DFT results

Calculations on an atomically thin sheet of NbOBr2 (niobium oxide dibromide) (C2) (1 layer thick) with HSE06+D3 yield a CBM depth below vacuum of 4.5 eV.

With rev-vdW-DF2, we obtain for Al2Sn2Si2O11 (P-1) a conduction-band effective mass of 0.50 mₑ.

With r²SCAN+rVV10, we obtain for Fe at the Zn position (next to 1 Se and 3 Te) in MgZn3Se2Te2 (P3m1) (1 out of 12) a total spin magnetic moment of the cell of 4 Bohr magnetons and a highest spin magnetic moment among all atomic sites of 3.384 Bohr magnetons.

With r²SCAN+D3(BJ), we obtain for a neutral vacant Se site (site 1 of 5) in Ti2Pt2Se5Te3 (P3m1) (36-atom supercell) a N(E) within ~0.4 eV of EF of 0.400 states/eV per atom, an electron spin polarization in an energy window around EF of 24.40 %, a total spin magnetic moment of the cell of 2.334 Bohr magnetons and a highest spin magnetic moment among all atomic sites of 0.708 Bohr magnetons.